{"compound": "triclinic ordered GeSe0.875S0.125", "space_group": "P-1, triclinic", "system": "V_S^×, S-rich growth conditions", "method": "r²SCAN+rVV10", "defect formation energy [eV]": 2.52}
{"compound": "wurtzite indium antimonide", "space_group": "P6_3mc, hexagonal", "system": "V_In^×, In-rich growth conditions", "method": "r²SCAN+rVV10", "defect formation energy [eV]": 2.23}
{"compound": "monoclinic Ag3TaO4", "space_group": "C2/c, monoclinic", "system": "V_Ta^×, Ta-rich growth conditions", "method": "r2SCAN meta-GGA", "defect formation energy [eV]": 12.44}
{"compound": "tetragonal HfGeTe", "space_group": "P4/nmm, tetragonal", "system": "V_Te^×, Te-rich growth conditions", "method": "r²SCAN+rVV10", "defect formation energy [eV]": 3.63}
{"compound": "hexagonal TiCuSn", "space_group": "P6_3mc, hexagonal", "system": "V_Cu^×, Cu-rich growth conditions", "method": "r2SCAN meta-GGA", "defect formation energy [eV]": 0.17}
{"compound": "tetragonal Cu4SiP8", "space_group": "I4_1/a, tetragonal", "system": "V_Si^×, Si-rich growth conditions", "method": "r2SCAN meta-GGA", "remark": "ends as P on Si's site beside a vacancy of P", "defect formation energy [eV]": 2.44}
{"compound": "orthorhombic CaPdSn", "space_group": "Pnma, orthorhombic", "system": "V_Pd^×, Pd-rich growth conditions", "method": "r2SCAN meta-GGA", "defect formation energy [eV]": 1.81}
{"compound": "monoclinic TlTaOBr2Cl2", "space_group": "C2, monoclinic", "system": "V_Br^×, Br-rich growth conditions", "method": "r²SCAN+rVV10", "defect formation energy [eV]": 2.61}
{"compound": "tetragonal Sc4TaRh5", "space_group": "P4/mmm, tetragonal", "system": "V_Ta^×, Ta-rich growth conditions", "method": "r2SCAN meta-GGA", "defect formation energy [eV]": 0.89}
{"compound": "tetragonal Sc2CoIn", "space_group": "P4/mmm, tetragonal", "system": "V_Co^×, Co-rich growth conditions", "method": "r2SCAN meta-GGA", "defect formation energy [eV]": 1.32}
{"compound": "Hf2Zn", "space_group": "I4/mmm", "system": "neutral Zn vacancy, Zn-rich", "method": "r2SCAN meta-GGA", "defect formation energy [eV]": 1.66}
{"compound": "rhombohedral YOF", "space_group": "R-3m", "system": "neutral O vacancy, O-rich", "method": "r2SCAN meta-GGA", "defect formation energy [eV]": 7.21}
{"compound": "orthorhombic Sr2ScGaO5", "space_group": "Ima2, orthorhombic", "system": "V_Ga^×, Ga-rich growth conditions", "method": "r2SCAN meta-GGA", "defect formation energy [eV]": 7.64}
{"compound": "monoclinic Sc5Se6", "space_group": "C2/m, monoclinic", "system": "V_Sc^×, Sc-rich environment, lattice site 4h, frac. coords 0 0.16 0.5", "method": "r2SCAN meta-GGA", "defect formation energy [eV]": 1.44}
{"compound": "rhombohedral ordered Cs2K0.5Li0.5FeF6", "space_group": "R-3m, rhombohedral", "system": "V_K^×, K-rich growth conditions", "method": "r²SCAN+U", "defect formation energy [eV]": 6.13}
{"compound": "Pb2O3", "space_group": "P21/c", "system": "neutral O vacancy, site 4e at 0.37 0.13 0.76, O-rich", "method": "r2SCAN meta-GGA", "defect formation energy [eV]": 1.42}
{"compound": "cubic perovskite SrNbO3", "space_group": "Pm-3m", "system": "neutral Nb vacancy, Nb-rich", "method": "r2SCAN meta-GGA", "defect formation energy [eV]": 1.31}
{"compound": "tetragonal ScNi2Si2", "space_group": "I4/mmm, tetragonal", "system": "V_Si^×, Si-rich growth conditions", "method": "r2SCAN meta-GGA", "defect formation energy [eV]": 2.86}
{"compound": "cubic K6NbAs3O", "space_group": "P2_13, cubic", "system": "V_As^×, As-rich growth conditions", "method": "r²SCAN+rVV10", "defect formation energy [eV]": 3.53}
{"compound": "Cu12As4S13 tennantite", "system": "V_As^×, As-rich growth conditions", "method": "r2SCAN meta-GGA", "defect formation energy [eV]": 2.08}
{"compound": "LaFe2AsN", "space_group": "Cmcm", "system": "neutral As vacancy, As-rich", "method": "r2SCAN meta-GGA", "defect formation energy [eV]": 3.11}
{"compound": "stannite copper cadmium germanium selenide", "space_group": "I-42m, tetragonal", "system": "V_Cu^×, Cu-rich growth conditions", "method": "r2SCAN meta-GGA", "defect formation energy [eV]": 0.25}
{"compound": "orthorhombic NbRh", "space_group": "Pmma, orthorhombic", "system": "V_Nb^×, 2e site (0.25, 0, 0.05), under Nb-rich conditions", "method": "r2SCAN meta-GGA", "defect formation energy [eV]": 2.04}
{"compound": "CuZn2GaTe4", "space_group": "I-42m", "system": "neutral Zn vacancy, Zn-rich", "method": "r²SCAN+rVV10", "defect formation energy [eV]": 1.66}